DFT results

Compound, Space group, Case, Theory, Remark, Result
strontium calcium tin selenide (SrCa₂SnSe₄), No. 10, T = 300 K, r2SCAN+rVV10, -, κ_lat (a axis) 1.8 W m⁻¹ K⁻¹; LTC along the b-axis 2.0 W m⁻¹ K⁻¹; c-axis phonon thermal conductivity k_ph 1.8 W m⁻¹ K⁻¹
TlSe-type InKS₂, -, T = 300 K, r2SCAN, -, κ_lat (a axis) 1.4 W m⁻¹ K⁻¹; LTC along the b-axis 1.4 W m⁻¹ K⁻¹; c-axis phonon thermal conductivity k_ph 5.2 W m⁻¹ K⁻¹
YScB₂O₆, No. 148, T = 300 K, r2SCAN, -, lattice thermal conductivity 8.8 W m⁻¹ K⁻¹; lattice thermal conductivity κ_l in the absence of isotopic disorder 8.9 W m⁻¹ K⁻¹; κ_ph with boundary scattering for 100 nm grains 5.9 W m⁻¹ K⁻¹; thermal diffusivity α (lattice only) 3.6 mm²/s; isochoric heat capacity Cv 2.43 MJ/(m³ K); anharmonic phonon line width in % of frequency (heat-capacity-weighted average) 1.7
CrAsSe4, C2/m, at 600 K, r2SCAN+rVV10, "metallic, and in good metals electrons carry most of the heat; the lattice part leaves out scattering by electrons, so may be too high", κ_lat (a axis) 1.4 W m⁻¹ K⁻¹; LTC along the b-axis 3.6 W m⁻¹ K⁻¹; c-axis phonon thermal conductivity k_ph 4.7 W m⁻¹ K⁻¹